Computed values

With r2SCAN+rVV10, we obtain for Tl2SnBr2F4 [C2/m] a crystallographic density D_x of 6.31 g/cm³, a signed distance to the hull of all other phases (positive above) of 37 meV/atom and a cohesive energy (E_coh) of 3.56 eV per atom. Calculations on Mg₃Co₂O₆ [No. 12] with r²SCAN yield a crystallographic density D_x of 4.69 g/cm³ and a cohesive energy (E_coh) of 5.06 eV per atom. With vdW-DF3-opt2, we obtain for SiI [No. 194] a crystallographic density D_x of 3.97 g/cm³ and a signed distance to the hull of all other phases (positive above) of 101 meV/atom. With r²SCAN, we obtain for CsTl₂F₃ [No. 139] a crystallographic density D_x of 7.01 g/cm³, a signed distance to the hull of all other phases (positive above) of 52 meV/atom and a cohesive energy (E_coh) of 3.40 eV per atom. Calculations on BiI3 [Cmcm] with r2SCAN+D4 yield a crystallographic density D_x of 5.90 g/cm³ and a signed distance to the hull of all other phases (positive above) of 79 meV/atom. Measurements on BiI3 (R-3) find a density of 5.7 g/cm³ (293 K). With r²SCAN, we obtain for WMo4As2Se8 [Imm2] a crystallographic density D_x of 6.24 g/cm³, a signed distance to the hull of all other phases (positive above) of 58 meV/atom and a cohesive energy (E_coh) of 4.33 eV per atom. With r²SCAN, we obtain for LiSrAlH₆ [No. 216] a crystallographic density D_x of 2.13 g/cm³, a signed distance to the hull of all other phases (positive above) of 27 meV/atom and a cohesive energy (E_coh) of 2.73 eV per atom. Calculations on tetragonal TlSe with r2SCAN+rVV10 yield a crystallographic density D_x of 8.32 g/cm³, a signed distance to the hull of all other phases (positive above) of -26 meV/atom and a cohesive energy (E_coh) of 2.90 eV per atom. In experiments on it, the density is 8.2 g/cm³ (tetragonal). With r²SCAN, we obtain for YAuO2 [P63/mmc] a crystallographic density D_x of 8.00 g/cm³, a signed distance to the hull of all other phases (positive above) of 59 meV/atom and a cohesive energy (E_coh) of 5.75 eV per atom. Calculations on Li2LaIn [Fm-3m] with r²SCAN yield a crystallographic density D_x of 4.91 g/cm³, a signed distance to the hull of all other phases (positive above) of -56 meV/atom, a cohesive energy (E_coh) of 2.78 eV per atom and a DOS at the Fermi level of 0.22 per eV per atom. With r2SCAN+rVV10, we obtain for Sn₄Bi₃ [No. 166] (no spin) a crystallographic density D_x of 8.50 g/cm³, a cohesive energy (E_coh) of 2.99 eV per atom and a DOS at the Fermi level of 0.424 per eV per atom. With r²SCAN, we obtain for Cu₂SiSe₃ [No. 44] a crystallographic density D_x of 5.24 g/cm³, a signed distance to the hull of all other phases (positive above) of 25 meV/atom, a cohesive energy (E_coh) of 3.69 eV per atom and a DOS at the Fermi level of 0.05 per eV per atom. As measured, Cu2SiSe3 (β, monoclinic, Cc) has a density of 5.15 g/cm³. With r²SCAN, we obtain for YPt3H3 [P63/mmc] a crystallographic density D_x of 13.96 g/cm³, a signed distance to the hull of all other phases (positive above) of -6 meV/atom, a cohesive energy (E_coh) of 4.64 eV per atom and a DOS at the Fermi level of 0.381 per eV per atom. With r2SCAN+rVV10, we obtain for SnPo [R-3m] a crystallographic density D_x of 7.65 g/cm³, a signed distance to the hull of all other phases (positive above) of 5 meV/atom, a cohesive energy (E_coh) of 3.11 eV per atom and a DOS at the Fermi level of 0.07 per eV per atom. Calculations on rock-salt ZrN [No. 225] with PBEsol yield a crystallographic density D_x of 7.41 g/cm³ and a DOS at the Fermi level of 0.33 per eV per atom. As measured, it has a density of 7.09 g/cm³ (cubic, 298 K). Calculations on spinel MgSc₂Se₄ [No. 227] with r2SCAN+rVV10 yield a crystallographic density D_x of 4.14 g/cm³, a signed distance to the hull of all other phases (positive above) of 1 meV/atom and a cohesive energy (E_coh) of 4.84 eV per atom. Calculations on YScGe₂ [No. 38] with r²SCAN yield a crystallographic density D_x of 5.52 g/cm³, a signed distance to the hull of all other phases (positive above) of 32 meV/atom, a cohesive energy (E_coh) of 4.88 eV per atom and a DOS at the Fermi level of 0.47 per eV per atom. With r²SCAN, we obtain for LiThSb [I4/mmm] a crystallographic density D_x of 7.66 g/cm³, a signed distance to the hull of all other phases (positive above) of 20 meV/atom, a cohesive energy (E_coh) of 4.16 eV per atom and a DOS at the Fermi level of 0.50 per eV per atom. Calculations on La3Ga5SnO14 [P321] with r²SCAN yield a crystallographic density D_x of 6.00 g/cm³ and a cohesive energy (E_coh) of 5.65 eV per atom. Calculations on YPd2Be2 [I4/mmm] with r²SCAN yield a crystallographic density D_x of 7.00 g/cm³ and a DOS at the Fermi level of 0.451 per eV per atom. With r²SCAN, we obtain for CaZn(SCN)₄ [No. 2] a crystallographic density D_x of 1.97 g/cm³, a signed distance to the hull of all other phases (positive above) of 285 meV/atom and a cohesive energy (E_coh) of 4.85 eV per atom. Calculations on Cd₃Ti₄S₈Cl₆ [No. 147] with r2SCAN+D4 yield a crystallographic density D_x of 3.48 g/cm³ and a signed distance to the hull of all other phases (positive above) of 10 meV/atom. With r²SCAN, we obtain for PbHgO₂ [No. 166] a crystallographic density D_x of 8.82 g/cm³ and a cohesive energy (E_coh) of 2.99 eV per atom. Calculations on PdO₂ [No. 186] with r2SCAN+rVV10 yield a crystallographic density D_x of 6.82 g/cm³ and a cohesive energy (E_coh) of 3.85 eV per atom. Measurements on PdO2 (rutile, P42/mnm) find a density of 7.44 g/cm³ (powder, pycnometric).